Crystal, Functional, Remark, Δ_rE for separately adsorbed species [eV]
surface reaction CHICO_ads → CICO_ads + H_ads on single-crystal Ru(0001), r2SCAN+rVV10//rev-vdW-DF2, not checked against measurements, 3.65